[TASK] H_i near the a-HfO2/a-InGaZnO4 interface, 3.3 Å into the amorphous HfO2 from interface 2, bonded to 1 O at charge +1, bonded to 1 Hf + 1 In at charge -1 (remark: one site in one model; one charge is only metastable; its depth differs with its charge; the same calculation in HSE06 missed its lab check): thermodynamic transition level ε(+1/-1) relative to the valence band maximum of amorphous InGaZnO4 = 2.96 eV
[RPBE//rev-vdW-DF2] Ti5Si3(10-11) [P63/mcm], outer planes as cut: TiSi/Ti/Si/Ti2 at depths of 0.0/0.3/0.4/1.0 Å (remark: not checked against measurements): specific surface energy (at mid-range chemical potentials) = 2.13 J m⁻²
[DD-PBE0 on HSE06 geometries] wurtzite GaN, B_Ga-v_Ga associate, charge -1, spin 1, about C1 symmetry, nucleus: Ga with 4 N at 1.92 to 1.95 Å, 3.98 Å from the atom with the most spin (remark: the sign means little, as η is near 1): ⁶⁹Ga nuclear quadrupole coupling eQV_zz/h = -9.75 MHz
[RPBE ΔSCF on r2SCAN+rVV10 geometries] clean W(110), surface W atom (bonded to 10 W, and to 3 C of the adsorbate; level with the adsorbate-free surface's top heavy atom) beside reacted thiophene (split into C4H4 (on W) and S (on W)), coverage 0.88 per nm² (remark: its lab check passed, but had no case like this; other products may be lower): binding energy of the W 4f7/2 photoemission line (zero at the Fermi level, calibrated using one measured line) = 31.21 eV, XPS chemical shift of W 4f7/2 from the substrate component = -0.19 eV
[PBEsol] Ni [Fm-3m], Rh_Ni (remark: the same calculation in RPBE missed its lab check): relaxation volume = 4.0 Å^3, biaxial strain coefficient of the formation energy, (111) plane, tensile strain positive = -80 meV/%, strain derivative of the defect formation energy under uniaxial tension along [100] = -16 meV/%
[r2SCAN-D4//PBE0-D3(BJ)] gas-phase reaction Ti(C5Me5)(OtBu)3 → Ti(C5Me5)(OtBu)2 + OtBu (remark: not checked against measurements): ΔH_diss(298 K) of the bond = 363.8 kJ mol⁻¹
[scalar-relativistic MP2] pair of neutral Sc and Ir atoms in vacuum, lowest electronic state found, head-on collision, by centre-of-mass energy (remark: not checked against measurements; lacks spin-orbit coupling, which matters here): apsis of the collision at 30 eV = 1.266 Å, apsis of the collision at 100 eV = 1.055 Å
[PBE0-D3(BJ)//ωB97X-D3(BJ)] gas-phase dissociative electron attachment e⁻ + guan → (CH3)2NCNCH(CH3)2⁻ + NiPr, parent molecule: the neutral radical of the N,N'-diisopropyl-2-dimethylamidoguanidinato ligand (remark: not checked against measurements): minimum energy thermochemically required for the reaction at 0 K = 2.44 eV
[ωB97X-D3(BJ)] the reactant complex of the gas-phase oxidative addition PtCl2(CO) + CH3CH2I → Pt(C2H5)Cl2I(CO), singlet: S − ΣS(free reactants) at 298 K, 1 bar = -167.8 J/(mol K), Hirshfeld fragment charge (first reactant) = -0.29 e
[transition-state theory on ωB97M-V//r2SCAN+rVV10] a-Al2O3 slab with 7.2 surface OH per nm², reaction CH3O3S* + H2 → MeSO3H + H* at a full inhibitor layer of methanesulfonic acid (bound by MeSO3H + OH* → CH3SO3* + H2O; 3.6 per nm²), 1.11 nm² cell, gas at 10 Pa (remark: r2SCAN+rVV10 missed its lab check on layers' densities and losses; a lower path may exist; one patch of a glass that a learned potential made; the loss may only thin the layer; the reference surface relaxed to a lower form; the slab has a lower form): base-10 logarithm of the per-site net rate in s⁻¹ at 150 °C, assuming no competing reactions = -25.5, base-10 logarithm of the per-site net rate in s⁻¹ at 250 °C, assuming no competing reactions = -19.2, base-10 logarithm of the per-site net rate in s⁻¹ at 350 °C, assuming no competing reactions = -15.2, base-10 logarithm of the per-site net rate in s⁻¹ at 450 °C, assuming no competing reactions = -12.5
[r2SCAN+rVV10] free-standing (101) slab of polar orthorhombic (Pca21) Hf0.5Zr0.5O2 with 8 cation layers, polar axis c, Hf and Zr in alternate planes, with 1 × (F⁻ added on the positive face and H⁺ added on the negative face) per 37 Å² cell (remark: not checked against measurements): mean nearest-neighbor cation–anion distance in cation layer 1 from the polarization's positive face = 2.065 Å, mean nearest-neighbor cation–anion distance in cation layer 2 from the polarization's positive face = 2.161 Å, mean nearest-neighbor cation–anion distance in cation layer 3 from the polarization's positive face = 2.152 Å, mean nearest-neighbor cation–anion distance in cation layer 4 from the polarization's positive face = 2.142 Å, mean nearest-neighbor cation–anion distance in cation layer 5 from the polarization's positive face = 2.141 Å, mean nearest-neighbor cation–anion distance in cation layer 6 from the polarization's positive face = 2.139 Å
[harmonic transition-state theory on optB88-vdW//rev-vdW-DF2] dissociation step *CoO(CH2CHCH2) → *CoO + *CH2CHCH2 on the (0001) facet of Co (remark: the same calculation in rev-vdW-DF2 missed its lab check on barriers): log10 of the forward rate constant in s⁻¹ at 200 °C = 5.2, log10 of the forward rate constant in s⁻¹ at 300 °C = 6.5, log10 of the forward rate constant in s⁻¹ at 400 °C = 7.5, 300 °C reverse rate constant per site at unit coverages, log10(k/s⁻¹) = 9.2